[HSE06] In3B2P5 (space group P4/mmm): calculated bandgap energy = 0.0 eV
[LDA] Mg4CuGa (space group I422): reflectivity R(λ = 589 nm) = 82.26 %, refractive index at 589 nm = 1.443, imaginary part of the refractive index at 589 nm = 5.154, refractive index at 193 nm = 0.324, imaginary part of the refractive index at 193 nm = 1.650
[HSE06] LiLuS2 (space group R-3m), -3% (0001) biaxial strain: electron band mass = 0.40 m_0
[HSE06] Cu2AgSb (space group P4/mmm): heat of formation = 0.0 eV/atom